[rev-vdW-DF2] a vacancy of W in free-standing monolayer 2H-WTe2 (remark: such values missed their lab check): (1+/0) level relative to the valence band maximum = 0.09 eV, (1+/0) level's depth below the conduction band minimum = 1.00 eV, ε(+1/0) − E_vac = -4.80 eV, (0/1-) level relative to the valence band maximum = 0.72 eV, (0/1-) level's depth below the conduction band minimum = 0.37 eV, ε(0/-1) − E_vac = -4.17 eV
[transition-state theory on r2SCAN+rVV10] clean (100)-oriented TiN surface, reaction [C2H6N]* + Mo(C6H6)2 → [C2H6N]Mo(C6H6)* + C6H6 at a full inhibitor layer of bis(dimethylamino)dimethylsilane (bound by SiMe2(NMe2)2 → SiC4H12N* + C2H6N*; 1.1 per nm²), less one molecule per cell,, surface cell area 1.78 nm², p = 10 Pa (remark: not checked against measurements; from a constrained structure, not a true saddle; its electronic state is in doubt; with estimated vibrations): log10 of the pre-exponential factor for the reaction from the adsorbed state in s⁻¹ at 250 °C = 12.7, log10 of the first-order rate constant for reaction of the adsorbed species, in s⁻¹, at 250 °C = -9.9
[RPBE//r2SCAN+rVV10] monoclinic HfO2(-111) ALD starting surface with 2.3 terminal hydroxyls and 2.3 bridging hydroxyls (OH) per nm², reaction O-H* + Ir(acac)3 → O-Ir(acac)2* + Hacac (first ligand exchange), A = 1.31 nm² per surface cell (remark: not checked against measurements; a structure isn't fully relaxed): energy of reaction between isolated reactants and isolated products = 1.97 eV, best-site reaction energy including product desorption, from separated reactants to separated products (best of the sites found) = 0.63 eV, E(adsorbed products) − E(separated reactants), before desorption = 1.94 eV
[HSE06 ΔSCF on r2SCAN geometries] amorphous indium zinc oxide with an atomic In:Zn ratio of 2:1, O atom (neighbours In at 2.14 Å (which has 6 O), In at 2.15 Å (4 O), In at 2.22 Å (6 O); 2.65 Å from the defect) at interstitial H (charge -1; as H on metal; nearest metals Zn at 1.7 Å, In at 1.8 Å, Zn at 3.0 Å, In at 3.2 Å and In at 3.3 Å) (remark: not checked against measurements; a learned potential made the glass; usually not the lowest form at this charge; without the cell's charged background, about 0.2 eV higher per unit of positive charge): O 1s chemical shift in binding energy, referenced to the average of all O sites in the defect-free film = 0.03 eV
[r2SCAN-D4//ωB97X-D3(BJ)] gaseous Ir(PF3)3, name: tris(trifluorophosphine)iridium (remark: not checked against measurements): vertical IP = 8.13 eV, ionization energy (adiabatic) = 7.50 eV, vertical electron affinity (VEA) = 2.13 eV, adiabatic electron affinity = 3.23 eV, vertical detachment energy of the anion = 4.13 eV
[r2SCAN] scandium ruthenium phosphide Sc2Ru12P7 in P-6, r2SCAN-relaxed structure: a-axis ρ₀λ figure of merit in the constant-mean-free-path approximation = 51.0 ×10⁻¹⁶ Ω m², ρ₀λ product along c (constant mean free path approximation) = 14.0 ×10⁻¹⁶ Ω m², product of bulk resistivity and electron mean free path ρ_0λ (constant λ, conductivity averaged over directions) = 27.1 ×10⁻¹⁶ Ω m²
[r2SCAN] GaN (gallium(III) nitride), Si(Ga)–V(N) pair, total spin moment of 1 μB in the +1 charge state and 0 μB in the 0 charge state (remark: the pair isn't bound at some charges): mass-weighted atomic displacement between the relaxed +1 and 0 charge states = 4.62 amu^½ Å, maximum displacement of any atom between the q = +1 and q = 0 geometries = 0.31 angstrom
[HISS] near-interface N_O plus H in an a-Al2O3/a-InGaZnO4 stack, distance from interface 2 into the amorphous InGaZnO4: 2.7 Å (remark: one site in one model; includes a wider rearrangement of the stack; an unsure charge correction; its depth differs with its charge; not checked against measurements): dissociation energy for release of a free H atom, defect charge q = +3 in both initial and final states = 4.47 eV, dissociation energy for release of a free H atom, defect charge q = +2 in both initial and final states = 3.52 eV, E_b(H) at E_F = E_V of a-InGaZnO4 (vs. free H atom, E_b > 0 means bound) = 6.07 eV, energy gain on capture of a free H atom (positive if bound), Fermi level at the centre of the a-InGaZnO4 gap = 4.47 eV
[CCSD(T)//ωB97X-D3(BJ)] the gas-phase ligand exchange NbF5 + SiCl4 → NbClF4 + SiCl3F (remark: not checked against measurements): enthalpy of reaction at 298 K = -28.4 kJ/mol
[B3LYP-D4/C-PCM with no outer waters] aqueous [Zr(H3SiO4)(OH)(H2O)6]²⁺, dodecahedral, singlet, ligand bound by 1 O, protonated at O ×3; ligand, in any protonation state: silicate: highest normal-mode frequency (harmonic) = 3831 cm^-1
[harmonic transition-state theory on RPBE//rev-vdW-DF2] the reaction N(CH3)3* + O* → CH3N(CH2)CH3* + OH* on Mo(110): log10(k_f/s⁻¹) at 200 °C, per site at unit coverages = -3.4, log10(k_f/s⁻¹) at 300 °C, per site at unit coverages = -0.7, log10(k_f/s⁻¹) at 400 °C, per site at unit coverages = 1.2, log10 of the reverse rate coefficient in s⁻¹ per surface site at 300 °C, for unit coverages of the reacting species = 4.5
[r2SCAN] amorphous In-Ga-Zn oxide (In:Ga:Zn = 1:1:2), Ga atom (with a share of the trapped electrons; neighbours O at 1.87, 1.90 and 1.93 Å; nearest metal Zn at 2.53 Å; 1.55 Å from the defect) at an O vacancy (charge 0; the missing O was bonded to 1 Ga and 2 Zn; nearest metals Ga at 1.5 Å, Zn at 1.6 Å, Zn at 1.7 Å, Zn at 3.2 Å and Ga at 3.3 Å) (remark: such values missed their lab check; a learned potential made the glass): ⁷¹Ga C_Q = -7.0 MHz, electric-field-gradient (EFG) asymmetry η = 0.49